strontium bismuth fluoride (Sr2BiF2) (No. 139) | r2SCAN meta-GGA | cell parameter a: 4.068 Å | lattice parameter c: 14.38 Å | crystal density: 5.891 g/cm^3 | mean NN distance: 2.701 Å
BaCa3O4 (Cmmm) | r2SCAN meta-GGA | mean atomic volume: 15.7 Å³/atom
LuAu5 (F-43m) | HSE06 hybrid DFT | mean atomic volume: 19.3 Å³/atom
beryllium cadmium selenide (BeCdSe2) (No. 26) | MGGAC | conduction-band effective mass: 0.23 m₀
Nb-Pt-Al compound NbPtAl2 (No. 123), -1.5% strain applied along the [001] axis | PBEsol+DMFT | largest paramagnetic-state d-shell local moment at long times: 0.124 μ_B | largest instantaneous d-shell magnetic moment: 1.709 μ_B | quasiparticle mass renormalisation: 1.084
rubidium potassium selenide (RbKSe) (No. 129) | AM05 | conduction-band effective mass: 0.28 m₀
V5Si (Cmmm), at 4.5 GPa | PBEsol+DMFT | largest paramagnetic-state d-shell local moment at long times: 0.342 μ_B | largest instantaneous d-shell magnetic moment: 1.887 μ_B | quasiparticle mass renormalisation: 1.290
La-Cu-Zn compound LaCuZn2 (No. 160), lattice fixed to that of LaPtZn2 | r2SCAN meta-GGA | mean NN distance: 2.687 Å | mean Cu-site bond distance (CN = 10): 2.867 Å
CrB3 (R-3m), on the lattice of ReB3 | SevenNet-0 (machine-learned potential) (remark: doubtful: it relaxed to a cell whose proportions differ from the given one's by over 8%; without LO-TO splitting) | highest Γ-point phonon frequency: 952 cm⁻¹
gallium aluminum antimonide (Ga3AlSb4) (No. 38) | HSE06 hybrid DFT (remark: without LO-TO splitting) | highest Γ-point phonon frequency: 327 cm⁻¹
titanium boride (Ti3B4) (No. 71) | r²SCAN+rVV10+SOC | DOS within ~0.2 eV of EF: 0.308 states/eV per atom
FeAuF6 (R-3), -0.8% biaxial strain in the (10-10) plane | MACE-MPA-0 (machine-learned potential) | wavenumber of the lowest-lying optical phonon at the Brillouin zone centre (negative if imaginary): 41.75 cm⁻¹
silver germanide (Ag2Ge) (No. 2) | SevenNet-l3i5 (machine-learned potential) | maximum phonon frequency at Γ (simulation cell): 129.0 cm⁻¹
Sr-Mg-Pt-Ga compound SrMg2PtGa (No. 107) | PET-OMAD-S (machine-learned potential) | Voigt–Reuss–Hill shear modulus: 20.34 GPa | E_Hill: 53.96 GPa | elastic stiffness constant C11: 67.99 GPa | elastic stiffness constant C12: 37.60 GPa | elastic stiffness constant C13: 44.96 GPa | elastic stiffness constant C33: 80.30 GPa
SiSe2F5 (No. 12) | HSE06+D3(BJ) | mean atomic volume: 15.7 Å³/atom
Nb-Al-Co compound NbAlCo4 (No. 216) | HSE06 hybrid DFT | formation energy from the elements: 0.28 eV per atom